| Compound | Case | Theory | CQ(⁶⁹Ga) [MHz] | Spin density integrated over the atom's Voronoi cell [electrons] |
|---|---|---|---|---|
| GaN | Mo interstitial defect (Mo_i), charge +3, spin 3/2, about Cs symmetry, nucleus: Ga with 4 N at 1.82 to 2.21 Å, 1 Mo at 2.48 Å and 1 Ga at 2.62 Å, 2.48 Å from the atom with the most spin | DD-PBE0 on HSE06 geometries | -61.3 | 0.044 |
| monoclinic Ga2O3 | Be-In pair (Be_Ga–In_Ga), charge 0, spin 1/2, on the Ga site with 4 O at a mean 1.84 Å and the Ga site with 6 O at a mean 2.00 Å, about C1 symmetry, nucleus: Ga with 6 O at 1.91 to 2.10 Å, 2.1 Å from the atom with the most spin | DD-PBE0 on HSE06 geometries | 19.0 | -0.006 |